- ScAgZn2 (space group Fm-3m), Hf substituting for Sc, 1 in 8: HSE (remark: doubtful: it includes the strain energy of another functional's geometry) substitution energy E_sub 0.77 eV
- Sc2Se (space group P-3m1): AM05 DOS within ~0.4 eV of EF 1.147 states/eV per atom
- Sc6WSb2 (space group P31m), Zr substitutional on Sc (11-fold site), 1 in 18: optPBE-vdW (remark: doubtful: it includes the strain energy of another functional's geometry) substitution energy E_sub 0.35 eV
- MnCo2CuN (space group P2/m), Ni substitutional on Cu, 1 in 6: r²SCAN DOS within ~0.4 eV of EF 0.557 states/eV per atom, spin polarization near the Fermi level -54.73 %, net magnetic moment of the simulation cell (spin only) 40.41 μ_B, highest spin moment of any atom 3.246 μ_B
- NiAu5 (space group C2/m): r²SCAN minimum atomic pair distance r_min 2.643 angstrom
- CaCuO2 (space group P4/mmm), Pd substituting for Cu, 1 in 8: GGA-PBEsol substitution energy E_sub 0.79 eV
- VZrS2Se2 (space group P-3m1): r²SCAN+D3(BJ) a 3.553 angstrom, c 11.86 angstrom
- (010)-oriented Sr2Cu2HfSe5 surface (space group C2/m), 4.0 Å film: HSE calculated min. direct gap 2.882 eV
- ZrSSe (space group Pmn21), sheet, 3 layers: TASK calculated Eg 1.47 eV [lab value: ZrSSe (P-3m1): band gap 1.46 eV (single crystal, n-type, approximate)]
- GdYCuO4 (space group Cmcm): GGA-PBEsol magnetic moment per atom 1.00 μ_B/atom
- YAgAl4Ge2 (space group R-3m), Cu substitutional on Ag, 1 in 4: r²SCAN a 4.188 angstrom, c 30.91 angstrom, average bond length at the dopant site (8 nearest neighbors) 2.477 angstrom, relative change in volume per atom -1.364 %
- (101)-oriented Nb5Ga3 surface (space group I4/mcm), 9.0 Å film: r²SCAN DOS within ~0.2 eV of EF 0.840 states/eV per atom
- YCuMnGe2 (space group I-4m2), neutral Mn vacancy, 25-atom cell, from the pure elements: PET-OMat-S (machine-learned potential) formation enthalpy 0.38 eV
- Sc4In3N7 (space group R3): MACE-MPA-0+D3(BJ) (machine-learned potential) Hill-averaged shear modulus GH 120.2 GPa, Hill Young's modulus EH 298.0 GPa, elastic modulus C11 362.4 GPa, elastic modulus C12 113.0 GPa, elastic modulus C13 102.7 GPa, elastic modulus C33 354.3 GPa
- (100)-oriented CaPd2Zn2 surface (space group I4/mmm), 4.1 Å film: r²SCAN DOS within ~0.2 eV of EF 0.380 states/eV per atom
- LuB2C (space group Pbam): MS1 DOS within ~0.4 eV of EF 0.176 states/eV per atom
- (010)-oriented TlInF3 surface (space group C2/m), 8.7 Å film: GGA-PBEsol surface energy per unit area 0.26 J/m²
- Hf5NbRu4 (space group P4/mmm), (110) surface, 9.1 Å film: r²SCAN+rVV10 DOS within ~0.2 eV of EF 0.612 states/eV per atom
- Sr4AuZn3 (space group Pmm2), neutral interstitial Xe atom, 32-atom cell, from the pure elements: PET-OMat-S (machine-learned potential) formation enthalpy 2.38 eV
- Ge3N4 (space group I41/amd), Fe substitutional on Ge (4-fold site), 1 in 12: GGA-PBEsol net magnetic moment of the simulation cell (spin only) 4.001 μ_B, highest spin moment of any atom 3.097 μ_B
- AuCu3Al2 (space group C2/c), neutral Al-on-Cu antisite (next to 6 Al, 2 Au and 4 Cu), 48-atom cell, from the pure elements: GGA-PBEsol formation enthalpy 0.43 eV
- (110)-oriented Zr4TiZn surface (space group P4/mmm), 6.5 Å film: DFT-LDA work function φ 3.48 eV
- NaGaTe2 (space group I-42d), Bi substitutional on Te, 1 in 16: HSE calculated energy gap between occupied and unoccupied states 1.084 eV, net magnetic moment of the simulation cell (spin only) 1 μ_B, highest spin moment of any atom 0.390 μ_B
- HgTlF6 (space group P-1), freestanding sheet, 1 layer: SOGGA work function φ 8.66 eV